First-principles data

r²SCAN run on CuNi₃Y₄ (No. 25) finished: reflectivity for light of wavelength 450 nm = 53 %, reflectivity for light of wavelength 550 nm = 57 %, reflectivity for light of wavelength 633 nm = 57 %, reflectivity for light of wavelength 650 nm = 57 %
r²SCAN run on AlTa₄C₂S (No. 187) finished: reflectivity for light of wavelength 450 nm = 44 %, reflectivity for light of wavelength 550 nm = 50 %, reflectivity for light of wavelength 633 nm = 57 %, reflectivity for light of wavelength 650 nm = 57 %